(11-20)-oriented AgBrClNa surface (R3m), 8.1 Å thick layer by PET-OMAD-S (machine-learned potential) -> surface formation energy 0.26 J m⁻²
(010)-oriented strontium magnesium fluoride surface (Cmc2_1), 14.7 Å thick layer by PBE0@PBE -> electron affinity (EA) 0.96 eV